Computed values

Task: estimate the r2SCAN meta-GGA result for Al3MoHf2 [No. 166].
Answer: electrical resistivity of a square nanowire 8 nm wide at 300 K (r2SCAN) 32.6 μΩ·cm

Task: estimate the r2SCAN meta-GGA result for HfNiCu2 [Pmmn].
Answer: electrical resistivity of a square nanowire 8 nm wide at 300 K (r2SCAN) 27.3 μΩ·cm